[r2SCAN+U] triclinic Sr₂FeCrO₆ (space group P1): heat of formation = -2.43 eV/atom
[r2SCAN+rVV10] monoclinic Y₄CuTe₂Se (space group P2/m): elastic stiffness constant C46 = 19.4 GPa